DFT results

DFT (PBEsol) predicts that Hf substituting for Ti (site 1 of 2) in Ti2Si2MoC5 [P3m1] (1 in 8) has a density of states within about 0.4 eV of the Fermi level of 0.300 states/eV per atom.